Computed values

DFT-PBEsol predicts that a (0001) film of Co (thickness of about 8 Å, with substitution of the outermost Co by Ni) has a mean density of states in a window of roughly ±0.2 eV centred on EF of 1.106 states/eV per atom, an electron spin polarization in an energy window around EF of -70.70 % and a highest spin magnetic moment among all atomic sites of 1.630 μ_B.
DFT-PBEsol predicts that CoGeNiSi(001) surface (P2_1/m) (5.8 Å thick) has a mean density of states in a window of roughly ±0.2 eV centred on EF of 0.579 states/eV per atom.
Experimentally, undoped MgO (Fm-3m) has a band gap of 7.7 eV (approximate). r2SCAN0 gives O-site F (F_O) in rock-salt MgO (6.25% F-doped) (remark: doubtful: the moment doesn't fit the electron count, so bands are partly filled on this k-mesh) a theoretical largest gap near EF of 6.141 eV, a theoretical HOMO-LUMO gap of 0.000 eV, a total spin moment ms of the cell of 0.750 μ_B and a highest spin magnetic moment among all atomic sites of 0.018 μ_B.
DFT-PBE gives Zr-site Ta (Ta_Zr) (site 2 of 2) in GeO8SiZr2 (I-4) (1 of 4 replaced) a total spin moment ms of the cell of 1 μ_B and a highest spin magnetic moment among all atomic sites of 0.679 μ_B.
r2SCAN+D3(BJ) predicts that the (11-20) surface of LiCuS (P63/mmc) (3.9 Å film) has a theoretical lowest direct band-gap energy E_dir of 2.690 eV.
PET-OMAD-S (machine-learned potential) predicts that B11 AgTi(100) surface (P4/nmm) (8.6 Å thick) has a surface energy γ of 1.8 J m-2.
rSCAN predicts that Ba2O6SnTa (Fm-3m) has a mean density of states in a window of roughly ±0.4 eV centred on EF of 0.169 states/eV per atom.
DFT (LDA) predicts that LaB5C (P4mm) has a mean density of states in a window of roughly ±0.4 eV centred on EF of 0.225 states/eV per atom.
DFT-PBE gives Zr-site Ta (Ta_Zr) in monoclinic O2Zr (P2_1/c) (12.5% Ta-doped) a unit cell dimension a of 5.171 Å, a b lattice parameter of 5.218 Å, a unit cell dimension c of 5.371 Å, a ⟨dNN⟩ (dopant site, 7-fold coordination) of 2.102 Å and a change in cell volume per atom of -1.137 %.
DFT-r2SCAN predicts that the (11-20) surface of Si2CGe (P3m1) (3.4 Å film) has a surface energy γ of 0.4 J m-2.
MACE-MPA-0 (machine-learned potential) predicts that Mo substituting for Zr in Hf2ZrCN2 (I4/mmm) (1 in 5) has a substitutional energy of 2.0 eV.
r2SCAN+D3(BJ)-ATM gives the (010) surface of Na2LiRh3O6 (C2/m) (9.4 Å film) an E_vac − E_CBM of 3.5 eV.
PET-OMat-S (machine-learned potential) gives a neutral Co monovacancy (V_Co) in CoNiSi4 (R-3m) (pure-element reservoirs, 24-atom supercell) a formation enthalpy of 3.0 eV.
LDA (VWN) predicts that InW (Pm-3m) has a mean density of states in a window of roughly ±0.4 eV centred on EF of 0.959 states/eV per atom.
DFT-PBEsol gives NiO6P2(11-20) surface (P-31m) (6.7 Å thick) (remark: not the ground state) an E_vac − E_CBM of 6.1 eV.
rSCAN predicts that a sheet of S5Se3Sn4 (remark: doubtful) has an E_vac − E_CBM of 5.2 eV.
optB88-vdW predicts that Zn-site Ga (Ga_Zn) (site 1 of 5) in SSe2Te2Zn5 (Imm2) (20% Ga-doped) has a theoretical HOMO-LUMO gap of 0.000 eV.
DFT-PBEsol predicts that Se-site Te (Te_Se) in a sheet of In2SSe (1 of 9 replaced) (remark: doubtful) has an ionization potential (IP) of 5.9 eV.
DFT-PBEsol predicts that NbSi4Ti(110) surface (F222) (6.2 Å thick) has a mean density of states in a window of roughly ±0.2 eV centred on EF of 0.656 states/eV per atom.
DFT-PBEsol gives HfO6Sr2Ti (I4/m) a unit cell dimension a of 5.600 Å, a unit cell dimension c of 8.042 Å, a ρ of 6.551 g cm⁻³, an average nearest-neighbor distance ⟨dNN⟩ of 2.098 Å and an average bond length from Sr to its 12 closest atoms of 2.822 Å.
DFT (LDA) gives Al4Ni3(001) surface (C2/m) (13.6 Å thick) (remark: doubtful: it includes the strain energy of another functional's geometry) a surface energy γ of 1.9 J m-2.
DFT (LDA) predicts that a sheet of CoOS (P3m1) (thickness of 2 layers) (remark: doubtful) has an electron work function of 5.4 eV.
DFT-PBEsol gives a neutral Al-on-Cu antisite in RhCuAl4 (I422) (24-atom cell, from the pure elements) (remark: doubtful: it includes the strain energy of another functional's geometry) a formation enthalpy of 0.5 eV.
DFT-r2SCAN gives C substituting for N (site 1 of 6) in Hf2TiNb3N6 (P3m1) (1 in 24) a mean density of states in a window of roughly ±0.4 eV centred on EF of 0.286 states/eV per atom.
rSCAN predicts that Cu substituting for Ir in fcc Ir (Fm-3m) (1 in 27) has a mean density of states in a window of roughly ±0.4 eV centred on EF of 0.959 states/eV per atom.
DFT-PBEsol gives AlMgO4Sc(11-20) surface (R3m) (4.9 Å thick) an average nearest-neighbor distance ⟨dNN⟩ of 1.895 Å, a height difference between the highest and lowest nuclei in the film of 3.500 Å and a minimum interatomic distance of 1.793 Å.
DFT-PBEsol gives GaIn2(010) surface (Fmmm) (9.5 Å thick) an electron work function of 4.0 eV.
revPBE+D3(BJ) gives a (0001) film of N4Si3 (thickness of about 7 Å, with substitution of the outermost N by As) an E_vac − E_CBM of 3.9 eV.
PET-OMat-S (machine-learned potential) predicts that Hf2P2S(10-11) surface (P-3m1) (12.4 Å thick) has a surface energy γ of -0.4 J m-2.
DFT-PBE predicts that a neutral O monovacancy (V_O) (site 1 of 2) in IrO2 (Cmmm) (biaxially strained by +1% in the (110) plane, supercell of 24 atoms, oxygen-rich) (remark: doubtful: it includes the strain energy of another functional's geometry) has a formation enthalpy of 3.1 eV.
DFT-r2SCAN predicts that the (010) surface of TaAsO (P21/c) (5.6 Å film) has a surface energy γ of 0.5 J m-2.
r2SCAN+rVV10 predicts that a neutral native Ge interstitial (Ge_i) in GeSb2Te4 (R3m) (pure-element reservoirs, 28-atom supercell) (remark: doubtful: it includes the strain energy of another functional's geometry) has a formation enthalpy of 1.9 eV.